Computed values

crystal & space group & theory & remark & excess enthalpy over a mechanical mixture of Cmmm Mg$_{3}$CdF$_{8}$ and Cmmm Mg$_{3}$CdH$_{8}$ [meV per atom] \\
\hline
CdMg$_{3}$H$_{6}$F$_{2}$ & No. 38 & PBE+D3(BJ) & doubtful: it includes the strain energy of another functional's geometry & -16.06 \\